DFT results

Crystal, Space group, Functional, Remark, Result
Al2Cu5Te7, No. 5, r2SCAN+rVV10, -, E_form -0.25 eV atom⁻¹
MgHgSeS, R3m, HSE06 hybrid DFT, -, calculated minimum direct band gap 1.24 eV; calculated band gap including spin-orbit coupling 1.12 eV; calculated min. direct gap (incl. SOC) 1.12 eV
Pt3Nb5, No. 65, r2SCAN meta-GGA, -, absorption cross section per unit volume of a small sphere in water from 400 to 700 nm 12 μm²/μm³; absorption cross section per unit volume of a small sphere in water from 700 to 1350 nm 3.2 μm²/μm³
Rh3YP, No. 107, r2SCAN meta-GGA, -, minimum rhodium–phosphorus bond distance d_min 2.19 angstrom; minimum yttrium–rhodium bond distance d_min 2.92 angstrom
La6Co3Te, P21/m, r2SCAN meta-GGA, -, electric field gradient (EFG) Vzz at tellurium nuclei -7.20 ×10²¹ V/m²; Te-site field-gradient asymmetry parameter 0.95
ZrBr4, C2/c, r2SCAN+rVV10 shifted to the HSE06 gap, -, direct absorption onset at α = 1 μm⁻¹ 3.86 eV; calculated blueshift of the absorption onset from the bandgap 0.25 eV; direct absorption onset at α = 10 μm⁻¹ 4.04 eV; α at 589 nm (direct transitions only) 0.00 per μm; limiting efficiency of a 0.5-micrometre-thick solar cell based on the direct absorption spectrum 0.2 %
Mn2LiNa3O6, No. 12, r2SCAN+U, -, electric field gradient (EFG) Vzz at lithium nuclei 0.058 ×10²¹ V/m²; Li-site field-gradient asymmetry parameter 0.16; magnitude of e²qQ/h at the Li site 0.056 MHz; highest nuclear quadrupole resonance frequency of lithium 0.028 MHz; electric field gradient (EFG) Vzz at manganese nuclei 1.11 ×10²¹ V/m²; Mn-site field-gradient asymmetry parameter 0.04
Mn6O5F7, No. 1, HSE06 hybrid DFT, -, calculated Eg 0.09 eV
GaZr2C, No. 160, r2SCAN meta-GGA, -, number of 2p electrons per carbon atom in filled states 3.2; centroid of the occupied C 2p PDOS (EF = 0) -3.10 eV
Ta3MgCa4N8, No. 166, r2SCAN meta-GGA, -, absorption cross section per unit volume of a small sphere in water from 400 to 700 nm 5.3 μm²/μm³; absorption cross section per unit volume of a small sphere in water from 700 to 1350 nm 15 μm²/μm³
AlCaBa2, No. 44, r2SCAN meta-GGA, -, local magnetic moment on Al -0.05 μ_B
Pr4K5Si4O16F, No. 82, r2SCAN meta-GGA, 4f levels left out, "pressure coefficient of the band gap dE_g/dP 64.5 meV/GPa; calculated bandgap volume deformation potential αV -6.33 eV; calculated direct band gap deformation potential ∂Eg,dir/∂ln V -6.33 eV; K 98.1 GPa"
Fe3MnZr4, No. 123, r2SCAN meta-GGA, -, real permittivity ε′ at 633 nm 1.7; dielectric loss factor ε″ at 633 nm wavelength 16
Fe2Ba2As4O11, No. 140, r2SCAN+U, -, Bader volume averaged over Ba sites 23.5 Å^3; Bader volume averaged over Fe sites 9.3 Å^3; Bader volume averaged over As sites 18.7 Å^3; Bader volume averaged over O sites 15.1 Å^3
CsFeCr2O8, C2/m, r2SCAN+U, -, mean atomic volume 17.0 Å^3/atom
CrB-type LaGa, Cmcm, r2SCAN meta-GGA, -, theoretical density 6.18 g/cc